Calculations on trigonal TaMo3S7Te (space group P3m1) with r²SCAN+D3(BJ) yield a formation energy of -1.0 eV per atom.
With BEEF-vdW, we obtain for rhombohedral Pb5Hg2Se2Te5 (space group R3m) (remark: doubtful: it includes the strain energy of another functional's geometry) a formation energy of -0.3 eV per atom.
With PBEsol, we obtain for HfZr7B4N4 (space group Cm) a formation energy of -1.4 eV per atom.
With r²SCAN+rVV10, we obtain for monoclinic CsK2Au3C6 (space group C2/m) (remark: doubtful: it includes the strain energy of another functional's geometry) a formation energy of 0.1 eV per atom.
Calculations on Ru4Rh2NiAl7 (space group C2/m) with LDA (remark: doubtful: it includes the strain energy of another functional's geometry) yield a formation energy of -0.8 eV per atom.
Calculations on orthorhombic TiNbRh6In4 (space group Cmmm) with optB88-vdW (remark: doubtful: it includes the strain energy of another functional's geometry) yield a formation energy of -0.4 eV per atom.
Experimentally, Rb2WBr6 (Fm-3m) has a formation enthalpy of -1106 kJ/mol (single crystal, 298 K). Calculations on cubic Rb2WBr6 (space group Fm-3m) with HSE06 yield a formation energy of -1.1 eV per atom.
Calculations on tetragonal Ti3NbRu3Co (space group P4mm) with HSE06 (remark: doubtful: it includes the strain energy of another functional's geometry) yield a formation energy of -0.8 eV per atom.
Calculations on cubic BaCo4InO7 (space group F-43m) with PBEsol yield a formation energy of -1.3 eV per atom.
Calculations on hexagonal Y2Cu2Te (space group P-6m2) with LDA (remark: doubtful: it includes the strain energy of another functional's geometry) yield a formation energy of -0.7 eV per atom.
With r2SCAN, we obtain for SnHgSe2 (space group Cm) a formation energy of -0.2 eV per atom.
Calculations on cubic Rb2NbBr6 (space group Fm-3m) with PET-MAD-S 1.6 (machine-learned potential) yield a formation energy of -1.6 eV per atom.
With RPA@r²SCAN, we obtain for LiHfIrSn (space group F-43m) (remark: doubtful: it includes the strain energy of another functional's geometry) a formation energy of -0.8 eV per atom.
Calculations on orthorhombic TaW5Mo (space group Fmm2) with GAM (remark: doubtful: it includes the strain energy of another functional's geometry) yield a formation energy of 0.0 eV per atom.
With PET-OMAD-S (machine-learned potential), we obtain for orthorhombic AuCuS (space group Cmcm) a formation energy of -0.1 eV per atom.
With HSE06, we obtain for rhombohedral Ba2MgB2O6 (space group R-3m) (remark: doubtful: it includes the strain energy of another functional's geometry) a formation energy of -2.9 eV per atom.